DFT results

Crystal, System, Theory, Remark, Result
Ta at the Σ5 (310)[001] symmetric tilt grain boundary in fcc Ir, "most stable site, one solute atom per 0.94 nm²", r2SCAN, -, d_min(Ta-Ir) at the Ta solute 2.64 Å; atoms-in-molecules (AIM) charge of the Ta solute atom 1.79 e; V_Vor(Ta solute) 14.3 Å3
AlCpI2 adsorbed on Al-terminated D023-ZrAl3(110), -, optB88-vdW//rev-vdW-DF2, "the same calculation in rev-vdW-DF2 missed its lab check; some starts fell apart, so it may be short-lived", "adsorption energy, with more negative values meaning stronger binding -2.47 eV; formation energy taking Al(s), CH₄(g), HI(g) and H₂(g) as the reference states 1.21 eV"
amorphous In-Zn oxide (In:Zn = 1:2), "O atom (neighbours Zn at 2.05 Å (which has 5 O), Zn at 2.08 Å (4 O), Zn at 2.09 Å (4 O), Zn at 2.11 Å (5 O), Zn at 2.36 Å (6 O)), defect-free, quenched sample 3, 1 eV broadening, energy scale calibrated to ZnO's measured peak", r2SCAN with a full core hole, such values missed their lab check; a learned potential made the glass, "O K-edge absorption threshold (taken at a cross-section of 0.25 Mb) 531.78 eV; O K-edge XAS centroid (528–548 eV) 538.23 eV; O K-edge NEXAFS peak position (1st of 3) 533.9 eV; E_peak (O K-edge XAS, 2nd of 3 peaks) 540.0 eV; O K-edge XAS peak energy E_peak (3rd of 3) 546.6 eV"
ZnO (zinc oxide), "Ag–Na defect pair (Ag_{Zn}–Na_{Zn}), charge -1, spin 1/2, about Cs symmetry, nucleus: Na with 4 O at 2.17 to 2.25 Å, part of the defect, 2.96 Å from the atom with the most spin", PBEsol on HSE06 geometries, sensitive to the k-mesh; the isotropic part lacks core polarization, isotropic hyperfine constant A_iso of ²³Na -2.28 MHz; axial component (A∥ − A_iso)/2 of the sodium-23 hyperfine tensor -0.56 MHz
"a-SiCN:H (21 at.% H, Si₄₆N₃₂C₂₆H₂₈)", "reaction Si-H + HBr → Si-Br + H2 of one molecule with one Si-H bond, at one 1.49 Å bond picked for a low transition state, with the attacked Si bonded to H at 1.49, N at 1.81, C at 1.94 and C at 2.13 Å, and the leaving H to 1 Si", PBE0-D3(BJ) on r2SCAN+rVV10 geometries, the glass is a bond-switching model; this glass's gap and easiest reactions may be those of defects, calculated Γ-point band gap of the cell before the molecule is introduced 3.17 eV; calculated Γ-point band gap of the supercell in the pre-reaction complex 3.20 eV; calculated Γ-point electronic gap of the cell in the reaction's final state 3.00 eV
homogeneous gas reaction SiH₂I₂ + SiCl₃ → SiH₂I + SiCl₃I (abstraction route), -, transition-state theory with Eckart tunneling on PW6B95-D3(BJ)//ωB97X-D3(BJ), -, log₁₀ of the rate coefficient in cm³ molecule⁻¹ s⁻¹ at 100 °C in the high-pressure limit -15.1; log₁₀ of the rate coefficient in cm³ molecule⁻¹ s⁻¹ at 200 °C in the high-pressure limit -14.9; log₁₀ of the rate coefficient in cm³ molecule⁻¹ s⁻¹ at 300 °C in the high-pressure limit -14.8; log₁₀ of the rate coefficient in cm³ molecule⁻¹ s⁻¹ at 400 °C in the high-pressure limit -14.7
"Hf₀.₅Zr₀.₅O₂:Tb (Pca2₁, 18.8% cation-site substitution, 4.69% of O sites vacant for charge balance)", "fully relaxed (zero stress), one Hf₁₃Zr₁₃Tb₆O₆₁ SQS realization, single ferroelectric domain, Voigt axes 1 ∥ long lattice vector and 3 ∥ P counted from fluorite", HSE06, not checked against measurements; the polar phase is strongly distorted; a more distorted form of the stress-free polar phase is lower, elastic stiffness C11 313 GPa; elastic stiffness C22 375 GPa; elastic stiffness C33 369 GPa; elastic stiffness C23 129 GPa; elastic stiffness C13 99 GPa; elastic stiffness C12 126 GPa
supported Al_6 cluster on 1L HfS₂ (1T polytype), prior to any reaction with the substrate, PBEsol, "the same calculation in r2SCAN+rVV10 missed its lab check; a larger cell may hold a lower, longer shape", relative energy of the upright or heaped isomer with respect to the flat-lying isomer -0.21 eV